DFT results

## intermetallic Mg₃Y₄Ag (space group P4/mmm), -1.5% biaxial strain parallel to (110), zero out-of-plane strain
MS-B86bl results
D(E) averaged from about 0.2 eV below to about 0.2 eV above EF: 0.982 states/eV per atom

## intermetallic Nb₃Ga₂ (space group P4/mbm)
HSE06 hybrid DFT results
D(E) averaged from about 0.2 eV below to about 0.2 eV above EF: 0.324 states/eV per atom

## SnTe₂ (tin telluride) (space group P3̄m1)
DFT-LDA results
D(E) averaged from about 0.2 eV below to about 0.2 eV above EF: 0.573 states/eV per atom
mean Fermi velocity ⟨vF⟩: 8.400 10⁵ m/s

## intermetallic IrRuZnGa (space group F4̄3m)
SCAN+rVV10 results
D(E) averaged from about 0.2 eV below to about 0.2 eV above EF: 0.860 states/eV per atom
mean Fermi velocity ⟨vF⟩: 4.730 10⁵ m/s

## RbReF₆ (rubidium rhenium fluoride) (space group Fm3̄m)
r2SCAN meta-GGA results
remark: doubtful: the average over energy may be far from the value at the Fermi level itself, and can even change the other way
D(E) averaged from about 0.2 eV below to about 0.2 eV above EF: 1.036 states/eV per atom

## Hf₂Ti₂NbN₅ (hafnium titanium niobium nitride) (space group R3̄m), biaxially strained by +1.2% in the (0001) plane
r2SCAN meta-GGA results
D(E) averaged from about 0.2 eV below to about 0.2 eV above EF: 0.355 states/eV per atom
total energy per atom referenced to zero strain: 4.649 meV per atom
average in-plane stress (σxx + σyy)/2 (tensile > 0): 5.761 GPa

## TiMo₂Se₆ (titanium molybdenum selenide) (space group P3m1), under +1.8% shear between [11̄00] and [112̄0]
v2-sregTM results
remark: doubtful: the average over energy may be far from the value at the Fermi level itself, and can even change the other way
D(E) averaged from about 0.2 eV below to about 0.2 eV above EF: 0.164 states/eV per atom

## VCrP (vanadium chromium phosphide) (space group P6̄2m)
HSE06 hybrid DFT results
D(E) averaged from about 0.2 eV below to about 0.2 eV above EF: 0.481 states/eV per atom